Simulation summary

1. Pd2LiBi (P4/mmm, no. 123), P4/mmm configuration, 67% heteroatomic pairs: SevenNet-0 (machine-learned potential) volume per atom 17.8 Å³ per atom